stannite Cu2CdSnS4 [I-42m], substitutional tellurium on the cadmium site (TeCd), 1 out of 4 | DFT-r2SCAN | lattice parameter a: 5.633 Å | length of lattice vector c: 10.90 Å | mean dopant-site bond length (CN = 4): 2.830 Å | volumetric strain based on volume per atom: 1.954 %
VMoPt4Si6 [Pm], neutral nitrogen interstitial defect (N_i), 24-atom host supercell, chemical potentials taken from the elemental phases | DFT-HSE06 (remark: doubtful: it includes the strain energy of another functional's geometry) | formation enthalpy: 1.4 eV
Cd3Hg4STe6 [Cm] | optPBE-vdW (remark: doubtful: it includes the strain energy of another functional's geometry) | enthalpy of formation: -0.2 eV per atom
Al4S4TeSe [Cm] | rev-vdW-DF2 | enthalpy of formation: -1.0 eV per atom